Simulation summary

## PbLi₂GeS₃Se (space group #8), neutral antisite Ge on the Pb sublattice, 32-atom supercell, referenced to the pure elements
MACE-MPA-0 (machine-learned potential) results
defect formation energy: 1.05 eV

## Sn₃Si₁₃ (space group #8), neutral Sn monovacancy (site 1 of 3), Si-rich case, periodic cell with 32 atoms
r2SCAN+rVV10 results
remark: doubtful: it includes the strain energy of another functional's geometry
defect formation energy: 3.11 eV

## Zn₂HgCd₂S₅ (space group #8), neutral Cd monovacancy (site 2 of 2), 30-atom supercell, referenced to the pure elements
GGA-PBEsol results
defect formation energy: 3.70 eV

## filled skutterudite Fe₄ThP₁₂, neutral antisite P on the Fe sublattice, 34-atom supercell, referenced to the pure elements
GGA-PBEsol results
defect formation energy: 5.19 eV

## V-phase AlSc₂Si₂, neutral antisite Si on the Sc sublattice, 30-atom supercell, referenced to the pure elements
r²SCAN results
defect formation energy: 4.06 eV

## InAlB2N4 (space group Pmm2), neutral Al vacancy, 32-atom cell, from the pure elements
r2SCAN+D3(BJ) results
remark: doubtful: it includes the strain energy of another functional's geometry
defect formation energy: 5.85 eV

## BiGa₂SbO₈ (space group #65), neutral Ga monovacancy, 48-atom supercell, referenced to the pure elements
r2SCAN+D4 results
defect formation energy: 11.26 eV

## Pd₅La₂Ge₂ (space group #123), neutral Pd monovacancy (14-fold site), 36-atom supercell, referenced to the pure elements
GGA-PBEsol results
defect formation energy: 1.84 eV